Crystal & Symmetry & Case & Method & Remark & E$_f$ [eV atom⁻¹] & experiment \\
\hline
Cd$_3$S$_2$Se & P2/m, No. 10 & - & PBEsol & - & -0.52 & - \\
NaCl-type SnSe & - & - & MACE-MPA-0 (machine-learned potential) & doubtful: it includes the strain energy of another functional's geometry & -0.44 & SnSe (Pnma): formation enthalpy -21.7 kcal/mol (298 K, hot-zone calorimetry) \\
CsHgMoS$_4$ & F-43m, No. 216 & - & PBEsol & - & -0.33 & - \\
CSi$_3$O$_8$ & P3, No. 143 & - & revPBE & doubtful: it includes the strain energy of another functional's geometry & -2.12 & - \\
Pb$_2$HfSnO$_6$ & I4mm, No. 107 & - & PBE & doubtful: it includes the strain energy of another functional's geometry & -1.98 & - \\
La$_2$Pd$_2$Cd & P4/mbm, No. 127 & - & PBE & doubtful: it includes the strain energy of another functional's geometry & -0.74 & - \\
TaSiC$_2$ & P3m1, No. 156 & - & PBE & - & -0.04 & - \\
WMoN2 & P-6m2 & P-6m2 order with 62% unlike pairs & PET-OMAD-S (machine-learned potential) & - & -0.43 & - \\
HfCrN$_2$ & P3m1, No. 156 & - & PBEsol & not the ground state & -0.94 & - \\
Ti$_3$P$_2$Te$_3$ & P-62m, No. 189 & - & PBE & - & -0.33 & - \\
Sc$_4$IrCuZn$_2$ & R-3m, No. 166 & - & PBEsol & - & -0.53 & - \\
InGaSeTe & P-6m2, No. 187 & - & PBE+D3 & - & -0.46 & - \\
Pb$_3$C$_2$Ge & P3m1, No. 156 & - & LDA & doubtful: it includes the strain energy of another functional's geometry & 1.25 & - \\
hexagonal WVS2Te2 & P-6m2 & - & LDA & doubtful: it includes the strain energy of another functional's geometry & -0.59 & - \\
Ni$_2$OSBr$_2$ & Pmm2, No. 25 & - & optB88-vdW & - & -0.73 & - \\
BaFe$_2$PAs & I4mm, No. 107 & - & MACE-MPA-0 (machine-learned potential) & - & -0.67 & - \\